{"formula": "NO adlayer on the Mo/Si-terminated (110) surface of tetragonal MoSi2", "case": "cell cross-section 1.25 nm^2", "xc": "rev-vdW-DF2", "eΦ at an adsorbate coverage of 8.8 per nm² [eV]": 5.56, "average QTAIM (Bader) charge per adsorbate at 8.8 nm⁻² [e]": -1.10, "eΦ at an adsorbate coverage of 9.6 per nm² [eV]": 5.77, "average QTAIM (Bader) charge per adsorbate at 9.6 nm⁻² [e]": -0.94}
{"formula": "Al/Co-terminated CoAl(110) with an adlayer of H atoms", "case": "cell cross-section 0.91 nm^2", "xc": "rev-vdW-DF2", "eΦ at an adsorbate coverage of 1.1 per nm² [eV]": 4.99, "average QTAIM (Bader) charge per adsorbate at 1.1 nm⁻² [e]": -0.42, "eΦ at an adsorbate coverage of 4.4 per nm² [eV]": 4.97, "average QTAIM (Bader) charge per adsorbate at 4.4 nm⁻² [e]": -0.42, "eΦ at an adsorbate coverage of 6.6 per nm² [eV]": 4.85, "average QTAIM (Bader) charge per adsorbate at 6.6 nm⁻² [e]": -0.41}
{"formula": "tungsten disilicide", "sg": "I4/mmm, no. 139", "case": "suspended (110)-oriented film, 1.36 nm in thickness,, 6 ML thick", "xc": "RPBE on rescaled r²SCAN geometries", "remark": "this method missed its lab check on elements' work functions", "work function [eV]": 4.17}
{"formula": "pseudomorphic Cu on Os(0001)", "case": "2 monolayers", "xc": "r²SCAN+rVV10", "work function [eV]": 4.40, "nearest-neighbour distance between first-layer atoms and substrate Os atoms [Å]": 2.64, "Bader charge q per atom, first atomic layer [e]": 0.09, "absolute Hirshfeld spin moment per atom of the top layer [μ_B]": 0.00, "d-band center (εd) of the topmost layer relative to EF [eV]": -2.37}
{"formula": "an adlayer of atomic N on Si-terminated Mo5Si3(110)", "case": "1.01 nm² cell", "xc": "rev-vdW-DF2", "remark": "the surface itself rearranges; lies above a mixture of thinner and denser layers in rev-vdW-DF2", "eΦ at an adsorbate coverage of 16.9 per nm² [eV]": 5.57, "average QTAIM (Bader) charge per adsorbate at 16.9 nm⁻² [e]": -1.84}
{"formula": "an adlayer of atomic O on Ru(0001)", "case": "1.02 nm² cell", "xc": "rev-vdW-DF2", "eΦ at an adsorbate coverage of 13.8 per nm² [eV]": 6.62, "average QTAIM (Bader) charge per adsorbate at 13.8 nm⁻² [e]": -0.74, "eΦ at an adsorbate coverage of 15.7 per nm² [eV]": 6.58, "average QTAIM (Bader) charge per adsorbate at 15.7 nm⁻² [e]": -0.73}
{"formula": "Ta on Mo(100) in pseudomorphic registry", "case": "2 ML", "xc": "r²SCAN+rVV10", "remark": "the slab's magnetism may be an artefact", "work function [eV]": 4.40, "nearest-neighbour distance between first-layer atoms and substrate Mo atoms [Å]": 2.75, "Bader charge q per atom, first atomic layer [e]": 0.38, "absolute Hirshfeld spin moment per atom of the top layer [μ_B]": 0.01, "d-band center (εd) of the topmost layer relative to EF [eV]": 0.66}
{"formula": "adsorbed layer of Si atoms on Rh(111)", "case": "cell cross-section 1.01 nm^2", "xc": "rev-vdW-DF2", "eΦ at an adsorbate coverage of 7.9 per nm² [eV]": 5.09, "average QTAIM (Bader) charge per adsorbate at 7.9 nm⁻² [e]": 0.69, "eΦ at an adsorbate coverage of 9.9 per nm² [eV]": 5.16, "average QTAIM (Bader) charge per adsorbate at 9.9 nm⁻² [e]": 0.56, "eΦ at an adsorbate coverage of 11.9 per nm² [eV]": 5.19, "average QTAIM (Bader) charge per adsorbate at 11.9 nm⁻² [e]": 0.49}
{"formula": "an adlayer of N(CH3)2 on Si-terminated NiSi2(111)", "case": "1.15 nm² cell", "xc": "rev-vdW-DF2", "remark": "the surface itself rearranges; a forced packing, past saturation", "eΦ at an adsorbate coverage of 6.9 per nm² [eV]": 3.32, "average QTAIM (Bader) charge per adsorbate at 6.9 nm⁻² [e]": -0.74}
{"formula": "niobium metal", "sg": "Im-3m, no. 229", "case": "suspended (110)-oriented film, 0.7 nm in thickness,, 3 ML thick", "xc": "r²SCAN", "remark": "this method missed its lab check on elements' work functions", "work function [eV]": 4.63}
{"formula": "F-adsorbed Cu(110) (θ = 2.8 F/nm², initially adsorbate-free surface)", "case": "0.72 nm^2 surface supercell", "xc": "rev-vdW-DF2//r²SCAN+rVV10", "remark": "r2SCAN+rVV10 missed its lab check on level shifts", "work function [eV]": 5.68, "work-function difference, modified minus unmodified surface [eV]": 0.95}
{"formula": "Al", "sg": "Fm-3m", "case": "free-standing 0.69 nm thick (111) film, 3 atomic layers", "xc": "r²SCAN", "remark": "this method missed its lab check on elements' work functions", "work function [eV]": 3.88}